DFT results

formula; symmetry; case; method; remark; result
CaOF; C2/m; -; DFT-PBEsol; doubtful; directionally averaged hole effective mass (harmonic mean) 7.606 m0
TiSnSe2Te2; C2/m; on the lattice of HfSnSe2Te2; DFT-HSE06; -; density of states N(E) averaged over approximately EF ± 0.2 eV 0.374 states/eV per atom
ordered In0.8Al0.2Bi; I-4; -; SevenNet-0 (machine-learned potential); -; formation enthalpy 0.0 eV atom⁻¹
NaAgN2O6; R-3; -; PBEsol+D3(BJ); -; "transverse acoustic velocity vT in polycrystalline form 1.893 km s⁻¹; Debye temperature (elastic) 276.3 K"